Calculated properties

| Formula | Space group | Method | Bare plasma frequency ω_pl [eV] | Fermi-surface rms average of v_F [×10⁵ m/s] | Product of resistivity and mean free path [×10⁻¹⁶ Ω m²] | Minimum plasma frequency [eV] | Maximum plasma frequency [eV] | Resistivity–mean free path product along the best axis [×10⁻¹⁶ Ω m²] |
|---|---|---|---|---|---|---|---|---|
| BaZn₃ | P6₃/mmc, No. 194 | r²SCAN | 3.44 | 4.91 | 24.1 | 1.56 | 5.54 | 10.6 |